Computed values

HSE06 predicts that the (11-20) surface of Ca2SnTe3 (P-3m1) (13.4 Å film) has a CBM depth below vacuum of 2.87 eV.
r2SCAN predicts that the (010) surface of Hg3Se2Te (Cc) (6.7 Å film) has a γ_surf of 0.18 J m-2.